r2SCAN+rVV10 predicts that W(CO)6 on TiN(111) covered by a full layer of O at the positions the next N atoms would take (not dissociated, surface concentration 1.08E14 cm-2) (remark: an idealized termination) has a closest-contact distance between adsorbate O and surface Ti atoms not bonded to each other of 3.48 Å.